Computed values

compound & symmetry & method & remark & result \\
\hline
Sr$_{3}$Mg$_{4}$ & I4/mmm & r²SCAN & - & shortest Mg–Mg bond length 3.14 angstrom; nearest-neighbour bond length d(Sr–Mg) 3.66 angstrom \\
C18H20N2O4S2 & P-1 & r2SCAN+rVV10 & - & Pugh ratio (K/G) 1.98; longitudinal wave speed c$_{L}$ 4.20 km s⁻¹; transverse elastic wave velocity v$_{t}$ 2.31 km s⁻¹; Debye-averaged speed of sound 2.57 km s⁻¹; θ$_{D}$ 364 K; lower limit of lattice thermal conductivity 1.1 W/mK \\
Cs$_{2}$TlScBr$_{6}$ & R$\bar{3}$ & r2SCAN+rVV10 & - & average electron effective mass 3.30 m_e \\
Cr3TeI7 & P3m1 & HSE & - & maximum absolute site-projected moment within Cr spheres 3.27 Bohr magnetons; maximum absolute site-projected moment within Te spheres 0.35 Bohr magnetons; maximum absolute site-projected moment within I spheres 0.10 Bohr magnetons \\
Ra$_{2}$CmSbO$_{6}$ & Fm$\bar{3}$m & HSE & - & computed minimum direct band gap 4.50 eV; computed fundamental gap including spin–orbit effects 3.69 eV \\
ScInO & R-3m & r²SCAN & - & occupation n_3d per Sc atom 1.4; centroid of the occupied Sc 3d PDOS (E$_{F}$ = 0) -4.98 eV; occupation n_5s per In atom 1.2; centroid of the occupied In 5s PDOS (E$_{F}$ = 0) -5.26 eV; occupation n_5p per In atom 2.0; centroid of the occupied In 5p PDOS (E$_{F}$ = 0) -2.98 eV \\
BaTbMn$_{2}$O$_{6}$ & P2$_{1}$/c & r2SCAN+U & - & density of states at the Fermi energy 0.12 per eV per atom \\
CaRh6Ge3Sb & P-6m2 & r²SCAN & - & ΔE$_{f}$ -0.7 eV per atom \\
ZnNiSnO$_{4}$ & Imma & r2SCAN+U shifted to the HSE06 gap & - & n$_{a}$(589 nm) 1.98; n$_{b}$(589 nm) 2.02; refractive index along the c axis at 589 nm 2.01 \\
ScZrRuAl & P4mm & r²SCAN & metallic, and in good metals electrons carry most of the heat & Pugh ratio (K/G) 1.91; longitudinal wave speed c$_{L}$ 5.90 km s⁻¹; transverse elastic wave velocity v$_{t}$ 3.28 km s⁻¹; Debye-averaged speed of sound 3.65 km s⁻¹; θ$_{D}$ 415 K; lower limit of lattice thermal conductivity 1.0 W/mK \\
wurtzite zinc telluride & P6$_{3}$mc & r2SCAN+rVV10 shifted to the HSE06 gap & - & computed onset energy in excess of the band gap E$_{g}$ 0.07 eV; photon energy hν at the 10 per micron onset of direct absorption 3.47 eV; coefficient of direct absorption for 589 nm light 0.00 per μm; ideal PCE at 0.5 μm absorber thickness (direct transitions only) 13.6 % \\
BaTh(PO₄)₂ & C2/c, no. 15 & r²SCAN & - & single-crystal elastic constant C11 112 GPa; single-crystal elastic constant C12 56.8 GPa; single-crystal elastic constant C13 55.9 GPa; single-crystal elastic constant C22 146 GPa; single-crystal elastic constant C23 52.5 GPa; single-crystal elastic constant C33 96.4 GPa \\
Ba2PdCu2 & C2/m & r²SCAN & - & width of the hyperbolic frequency range 0.00 eV; absorptive part ε$_{2}$ of the interband dielectric function averaged from 800 to 2500 nm 23 \\
Pd2HfSn & Pmmn & r²SCAN & - & optical dielectric constant (real part, 633 nm) 4.4; imaginary part of the dielectric function at 633 nm 20 \\
TiMoGe4 & Cmmm & r²SCAN & - & interband part of Im ε(ω) at a photon energy of 0.5 eV 30; interband part of Im ε(ω) at a photon energy of 0.75 eV 28; interband part of Im ε(ω) at a photon energy of 1 eV 30; interband part of Im ε(ω) at a photon energy of 1.25 eV 31; interband part of Im ε(ω) at a photon energy of 1.5 eV 32; interband part of Im ε(ω) at a photon energy of 2 eV 25 \\
TiPt9Zn2 & P4/mmm & r²SCAN & - & lightness (L*) 86; redness (a*) -3; yellowness (b*) 4; C*$_{ab}$ 5 \\
La$_{2}$TaIr$_{4}$Si$_{3}$ & P$\bar{4}$m2 & r²SCAN & - & reflectance (λ = 450 nm) 45 %; reflectance (λ = 550 nm) 41 %; reflectance (λ = 633 nm) 42 %; reflectance (λ = 650 nm) 43 % \\
MgIn2 & Cmcm & r²SCAN & - & plasma frequency ω$_{p}$ 8.09 eV; rms band velocity at the Fermi level 12.2 ×10⁵ m/s; ρ$_{0λ}$ product 9.75 ×10⁻¹⁶ Ω m²; ω$_{p}$,min 7.23 eV; max. plasma freq. 8.50 eV; product of resistivity and electron mean free path along the most favourable axis 8.94 ×10⁻¹⁶ Ω m² \\
Na$_{2}$PbVCl$_{6}$ & R3 & HSE & - & computed minimum direct band gap 3.65 eV; computed fundamental gap including spin–orbit effects 2.96 eV \\
Sr$_{2}$PbMnCl$_{8}$ & P2/m & HSE & - & computed minimum direct band gap 4.92 eV; computed fundamental gap including spin–orbit effects 4.30 eV \\
SrRh$_{2}$SiAs & I4mm & r²SCAN & - & bulk elastic modulus 80 GPa \\
Ta3Mo & P4/nmm & r²SCAN & - & nearest-neighbour bond length d(Ta–Mo) 2.77 angstrom; shortest Ta–Ta bond length 2.83 angstrom \\
K$_{4}$PdAs$_{2}$S$_{8}$ & P$\bar{1}$ & r2SCAN+rVV10 & - & occupation n_3p per K atom 6.0; K 3p-band center vs. VBM (occupied states) -12.92 eV; occupation n_4d per Pd atom 8.9; Pd 4d-band center vs. VBM (occupied states) -2.12 eV; occupation n_4s per As atom 1.4; As 4s-band center vs. VBM (occupied states) -12.76 eV \\
CrO$_{3}$ (chromium trioxide) & P2$_{1}$/c & r2SCAN with spin–orbit coupling & - & valence-band spin splitting 0.00 meV; valence-band linear Rashba/Dresselhaus spin-splitting coefficient 0.00 eV Å; magnitude of the conduction-band spin splitting 0.00 meV; spin-splitting coefficient α$_{CB}$ 0.00 eV Å \\